r2SCAN gives Ba2AgAu6Bi (C2/m, no. 12) a mean atoms-in-molecules (AIM) basin volume for Ba of 28.0 Å3, a mean atoms-in-molecules (AIM) basin volume for Ag of 21.8 Å3, a mean atoms-in-molecules (AIM) basin volume for Au of 26.3 Å3 and a mean atoms-in-molecules (AIM) basin volume for Bi of 31.2 Å3. r2SCAN predicts that Rh6AuZn5 (Immm, no. 71) has a mean atoms-in-molecules (AIM) basin volume for Rh of 15.9 Å3, a mean atoms-in-molecules (AIM) basin volume for Au of 16.6 Å3 and a mean atoms-in-molecules (AIM) basin volume for Zn of 10.6 Å3. r2SCAN+rVV10 gives Cs2SnI4Br2 (C2/m, no. 12) a mean atoms-in-molecules (AIM) basin volume for Cs of 39.3 Å3, a mean atoms-in-molecules (AIM) basin volume for Sn of 16.7 Å3, a mean atoms-in-molecules (AIM) basin volume for I of 48.0 Å3 and a mean atoms-in-molecules (AIM) basin volume for Br of 39.8 Å3. r2SCAN+U gives KPuBr6 (R-3, no. 148) a mean atoms-in-molecules (AIM) basin volume for K of 23.8 Å3, a mean atoms-in-molecules (AIM) basin volume for Pu of 18.2 Å3 and a mean atoms-in-molecules (AIM) basin volume for Br of 42.2 Å3. r2SCAN predicts that Sr2PtGe3 (Pmm2, no. 25) has a mean atoms-in-molecules (AIM) basin volume for Sr of 19.7 Å3, a mean atoms-in-molecules (AIM) basin volume for Pt of 30.3 Å3 and a mean atoms-in-molecules (AIM) basin volume for Ge of 26.3 Å3. r2SCAN+rVV10 gives TlErMgBr6 (P-31c, no. 163) a mean atoms-in-molecules (AIM) basin volume for Tl of 32.8 Å3, a mean atoms-in-molecules (AIM) basin volume for Er of 15.1 Å3, a mean atoms-in-molecules (AIM) basin volume for Mg of 6.0 Å3 and a mean atoms-in-molecules (AIM) basin volume for Br of 40.1 Å3. r2SCAN+rVV10 gives Na3BiPu2Se6 (C2/m, no. 12) a mean atoms-in-molecules (AIM) basin volume for Na of 9.7 Å3, a mean atoms-in-molecules (AIM) basin volume for Bi of 23.3 Å3, a mean atoms-in-molecules (AIM) basin volume for Pu of 21.6 Å3 and a mean atoms-in-molecules (AIM) basin volume for Se of 36.9 Å3. r2SCAN gives La2RhGa2 (C2/m) a mean atoms-in-molecules (AIM) basin volume for La of 24.5 Å3, a mean atoms-in-molecules (AIM) basin volume for Rh of 24.7 Å3 and a mean atoms-in-molecules (AIM) basin volume for Ga of 25.0 Å3. r2SCAN+rVV10 gives BiSn4S7 (Cm, no. 8) a mean atoms-in-molecules (AIM) basin volume for Bi of 22.6 Å3, a mean atoms-in-molecules (AIM) basin volume for Sn of 19.9 Å3 and a mean atoms-in-molecules (AIM) basin volume for S of 27.0 Å3. r2SCAN+rVV10 predicts that Ni3P2Se8 (P-3m1, no. 164) has a mean atoms-in-molecules (AIM) basin volume for Ni of 12.7 Å3, a mean atoms-in-molecules (AIM) basin volume for P of 16.2 Å3 and a mean atoms-in-molecules (AIM) basin volume for Se of 28.8 Å3. r2SCAN predicts that rubidium carnallite (RbMgCl3·6H2O) has a mean atoms-in-molecules (AIM) basin volume for Rb of 29.7 Å3, a mean atoms-in-molecules (AIM) basin volume for Mg of 4.6 Å3, a mean atoms-in-molecules (AIM) basin volume for O of 19.8 Å3, a mean atoms-in-molecules (AIM) basin volume for H of 2.2 Å3 and a mean atoms-in-molecules (AIM) basin volume for Cl of 37.7 Å3. r2SCAN predicts that Pt3V2S8 (Pbam) has a mean atoms-in-molecules (AIM) basin volume for Pt of 18.0 Å3, a mean atoms-in-molecules (AIM) basin volume for V of 8.6 Å3 and a mean atoms-in-molecules (AIM) basin volume for S of 22.4 Å3.